DFT results

Compound  Symmetry  System  Functional  Remark  Result
As4BeGe2Zn  I-42m  -  DFT (r2SCAN)  without LO-TO splitting  ω_max(Γ) 522 cm-1
LiSrCuCl6  P312  -  HISS  -  conduction-band effective mass 2.20 mₑ
Sc2SSeTe  P21/m  -  vdW-DF2  -  ΔEf -1.65 eV per atom
AuSn2In  I4/mmm  on the lattice of AuAg2In  DFT (r2SCAN)  -  electronic density of states near the Fermi level (within about 0.2 eV) 0.344 states/eV per atom; intraband plasma frequency ωp (isotropic average) 10.65 eV; in-plane Drude plasma frequency 10.45 eV; Drude ħω_p (c-axis component) 11.04 eV; (ρλ)_avg over directions 6.897 10⁻¹⁶ Ω m²; ab-plane ρ × λ 7.270 10⁻¹⁶ Ω m²